crystal; case; method; remark; net Bader charge per unit area of the lower Al3Sc [e/nm²]; net Bader charge of the TaN normalised by interface area [e/nm²]; Bader net charge per unit area, upper Al3Sc [e/nm²]
L12 Al3Sc(111) / 7 atomic planes of N-terminated rock-salt TaN(111) / L12 Al3Sc(111) junction; stacking sequence from the bottom, 4:13:4 surface-cell match, coherency strain at most 2.1%, relative azimuthal rotation of close-packed rows between neighbours 14° then 14°, untwinned leads of identical orientation; r2SCAN meta-GGA; an idealized interface; 9.8; -19.4; 9.6